Calculated properties

Crystal	System	Functional	Remark	Saddle-point energy with respect to the gaseous reactant [eV]
reaction Rh(MeCp)(chd)* → Rh(cyclo[C(CH2)CHCHCHCH])(chd)* + H* on Rh(111) precovered with 7.6 CO per nm²	1.57 nm² cell, chd: 1,3-cyclohexadiene	optB88-vdW//rev-vdW-DF2	the same calculation in rev-vdW-DF2 missed its lab check on clean surfaces' barriers; any barrier to entering the layer is left out	-1.71
the reaction Ru(Me-amd)2(CO)2* → Ru(Me-amd)2(CO)* + CO* on Ru(10-15) precovered with 10.6 B per nm²	1.69 nm² cell, Me-amd: N,N'-dimethylacetamidinate	rev-vdW-DF2	this method missed its lab check on clean surfaces' barriers; the barrier may be far too high, as the path may not begin at the reactant's lowest pose; the saddle has no imaginary mode on a rigid slab; the surface itself rearranges; the search may have missed a lower arrangement of the layer	-3.02
reaction chd* → cyclo[CH2CHCHCHCHCH]* + H* on Mo(110) precovered with 2.3 (EtCp) per nm²	1.75 nm² cell, chd: 1,3-cyclohexadiene	r2SCAN+rVV10//rev-vdW-DF2	the same calculation in rev-vdW-DF2 missed its lab check on clean surfaces' barriers; any barrier to entering the layer is left out	-1.24